monoclinic magnesium metasilicate (space group C2/m), under biaxial strain of +3% in the (001) plane by PET-MAD-S 1.6 (machine-learned potential) => strain energy 15.97 meV/atom, mean in-plane stress σ∥ (positive = tensile) 7.982 GPa
monoclinic hafnium titanium nickel silicide (HfTi2NiSi4) (space group Pm), under biaxial strain of -3% in the (010) plane by DFT (PBEsol) => distance from Ti to its farthest first-shell neighbor 2.954 Å, perpendicular strain ε⊥ along the (010) normal 3.120 %